DFT results

ωB97X-D3(BJ) run on gaseous TiS⁺, doublet, cation of: titanium monosulfide finished: q_Hirshfeld(Ti) = 1.09 e, q_Hirshfeld(S) = -0.09 e, Hirshfeld ρs(Ti) = 1.23, Hirshfeld ρs(S) = -0.23
ωB97X-D3(BJ) run on gaseous TiMe3⁺, singlet, cation of: trimethyltitanium finished: q_Hirshfeld(Ti) = 0.89 e, charge per CH3 ligand (Hirshfeld) = 0.04 e
ωB97X-D3(BJ) run on gaseous TiCpCl⁺, doublet, cation of: chloro(cyclopentadienyl)titanium finished: q_Hirshfeld(Ti) = 0.76 e, net Hirshfeld charge on the C₅H₅ ligand = 0.35 e, q_Hirshfeld(Cl) = -0.11 e, Hirshfeld ρs(Ti) = 0.97, Hirshfeld spin population on the Cp ligand = 0.04, Hirshfeld ρs(Cl) = -0.01
ωB97X-D3(BJ) run on gaseous TiClBr2, name: dibromochlorotitanium finished: q_Hirshfeld(Ti) = 0.43 e, q_Hirshfeld(Cl) = -0.16 e, Hirshfeld charge on each Br atom = -0.13 e, Hirshfeld ρs(Ti) = 1.01, Hirshfeld ρs(Cl) = 0.00, Hirshfeld spin population on each Br atom = 0.00
ωB97X-D3(BJ) run on gaseous TiCp(NMe2)⁻, quartet, anion of: (cyclopentadienyl)(dimethylamido)titanium (remark: a ground state's spin is unsure; more diffuse functions might bind the anion more) finished: q_Hirshfeld(Ti) = 0.03 e, net Hirshfeld charge on the C₅H₅ ligand = -0.56 e, partial charge of the N(CH₃)₂ ligand by Hirshfeld partitioning = -0.47 e, Hirshfeld ρs(Ti) = 2.38, Hirshfeld spin population on the Cp ligand = 0.50, integrated spin density on the dimethylamido moiety (Hirshfeld partitioning) = 0.12
ωB97X-D3(BJ) run on gaseous Ti(NEtMe)2, name: bis(ethylmethylamido)titanium finished: q_Hirshfeld(Ti) = 0.32 e, Hirshfeld charge on each ethylmethylamido ligand = -0.16 e, Hirshfeld ρs(Ti) = 1.88, Hirshfeld spin population on each ethylmethylamido ligand = 0.07
ωB97X-D3(BJ) run on gaseous TiCpMe, name: (cyclopentadienyl)(methyl)titanium finished: q_Hirshfeld(Ti) = 0.36 e, net Hirshfeld charge on the C₅H₅ ligand = -0.08 e, net Hirshfeld charge on the Me ligand = -0.28 e, Hirshfeld ρs(Ti) = 1.83, Hirshfeld spin population on the Cp ligand = 0.15, Hirshfeld spin population on the methyl ligand = 0.02
ωB97X-D3(BJ) run on gaseous Ti(OEt)⁺, triplet, cation of: ethoxotitanium finished: q_Hirshfeld(Ti) = 1.00 e, q_Hirshfeld(OEt) = 0.00 e, Hirshfeld ρs(Ti) = 2.00, integrated Hirshfeld spin density on the ethoxo ligand = 0.00
ωB97X-D3(BJ) run on gaseous TiF4(SMe2)⁺, doublet, in loosely held pieces, cation of: (dimethyl sulfide)tetrafluorotitanium finished: q_Hirshfeld(Ti) = 0.86 e, lowest F Hirshfeld atomic charge = -0.23 e, most positive Hirshfeld charge on a single F atom = -0.19 e, Hirshfeld ρs(Ti) = 0.00, lowest Hirshfeld spin population among the fluorine atoms = 0.00, maximum Hirshfeld Nα − Nβ on one F atom = 0.02
ωB97X-D3(BJ) run on gaseous Ti(SMe)4, name: tetrakis(methanethiolato)titanium finished: q_Hirshfeld(Ti) = 0.27 e, least positive Hirshfeld charge on one methanethiolato ligand = -0.09 e, most positive Hirshfeld charge on one methanethiolato ligand = -0.05 e
ωB97X-D3(BJ) run on gaseous TiH2F2⁻, doublet, anion of: difluorodihydridotitanium finished: q_Hirshfeld(Ti) = 0.19 e, Hirshfeld charge on each H atom = -0.25 e, Hirshfeld charge on each F atom = -0.34 e, Hirshfeld ρs(Ti) = 0.95, Hirshfeld spin population on each H atom = 0.02, Hirshfeld spin population on each F atom = 0.01
ωB97X-D3(BJ) run on gaseous TiF4(NHMe2)⁻, doublet, anion of: (dimethylamine)tetrafluorotitanium finished: q_Hirshfeld(Ti) = 0.38 e, lowest F Hirshfeld atomic charge = -0.39 e, most positive Hirshfeld charge on a single F atom = -0.35 e, Hirshfeld charge on the dimethylamine ligand = 0.08 e, Hirshfeld ρs(Ti) = 0.89, lowest Hirshfeld spin population among the fluorine atoms = 0.01
ωB97X-D3(BJ) run on gaseous TiCl4(OH2)⁻, doublet, anion of: aquatetrachlorotitanium finished: q_Hirshfeld(Ti) = 0.23 e, lowest Cl Hirshfeld atomic charge = -0.35 e, most positive Hirshfeld charge on a single Cl atom = -0.30 e, Hirshfeld charge on the aqua ligand = 0.08 e, Hirshfeld ρs(Ti) = 0.91, lowest Hirshfeld spin population among the chlorine atoms = 0.00